With revTPSS, we obtain for Ba2ScNbO6 (#123) (uniaxial [110] strain of +1%) a mean electron effective mass of 0.42 m_e.
Calculations on Al2O3 (R-3) (-1% uniaxial strain along [0001]) with GGA-PBEsol yield a mean electron effective mass of 0.39 m_e.
With r²SCAN, we obtain for LuScTa2O8 (Cm) (-2% uniaxial strain along [100]) a mean electron effective mass of 0.96 m_e.
With r2SCAN+rVV10, we obtain for Mo3WS8 (Imm2) (remark: doubtful) a mean electron effective mass of 0.61 m_e.
Calculations on InBN2 (#156) with GGA-PBEsol yield a mean electron effective mass of 0.16 m_e.
With GGA-PBEsol, we obtain for ScInAl2O6 (#146) a mean electron effective mass of 0.42 m_e.
Calculations on Ca2BiNbO6 (#87) (in the unit cell of Sr2BiNbO6) with GGA-PBE yield a mean electron effective mass of 0.59 m_e.
Calculations on FeGa3 (#136) (under biaxial strain of +1.2% in the (001) plane) with r²SCAN yield a mean electron effective mass of 1.01 m_e.
Calculations on LuOCl (P4/nmm) with GGA-PBEsol yield a mean electron effective mass of 1.25 m_e.
Calculations on ordered CaTi0.5Zr0.5O3 (#123) with r²SCAN yield a mean electron effective mass of 0.64 m_e.
Calculations on KYS2 (#166) (under uniaxial strain of +1.5% in the [11-20] direction, other dimensions fixed) with LAK (remark: doubtful) yield a mean electron effective mass of 0.60 m_e.
With vdW-DF2, we obtain for YLuSi2O7 (#5) (under biaxial strain of +1.6% in the (001) plane) a mean electron effective mass of 0.53 m_e.
With PBE+D3(BJ), we obtain for SnHfS4 (#164) a mean electron effective mass of 0.45 m_e.
With PBE+D3(BJ), we obtain for BAl5P6 (#8) a mean electron effective mass of 0.40 m_e.
With LAK, we obtain for Li2NbBiO6 (#146) (uniaxial [0001] strain of +2%) a mean electron effective mass of 0.70 m_e.
With r²SCAN, we obtain for ScIn2AlO6 (P-6m2) a mean electron effective mass of 0.30 m_e.
With r²SCAN, we obtain for Y3GaO6 (R3) a mean electron effective mass of 0.47 m_e.
Calculations on YTaO4 (P-4m2) (at 3 GPa) with GGA-PBE (remark: doubtful) yield a mean electron effective mass of 0.67 m_e.
With rSCAN, we obtain for GeSe (Pnma) (on the lattice of GeS) (remark: doubtful: the gap is so narrow that the bands may be inverted) a mean electron effective mass of 0.16 m_e.
Calculations on TiSi2N4 (#160) with GGA-PBEsol yield a mean electron effective mass of 0.77 m_e.
With GLLB-SC, we obtain for a two-dimensional structure of BiSb3Se3Te3 a mean electron effective mass of 0.12 m_e.
Calculations on BrF3 (#36) (uniaxial [001] strain of +3%) with PBEsol+D3 yield a mean electron effective mass of 1.74 m_e.
With GGA-PBE, we obtain for MgCdZnO3 (#156) (uniaxial [1-100] strain of -1.5%) a mean electron effective mass of 0.19 m_e.
With mBJ, we obtain for LaYO3 (#12) a mean electron effective mass of 3.25 m_e.